First-principles data

PBE gives the (11-20) surface of RbCd4As3 (R-3m) (11.2 Å film) a calculated band gap of 0.00 eV.

r²SCAN0 predicts that SiGe2N4 (Imma, orthorhombic) has a calculated band gap of 4.67 eV.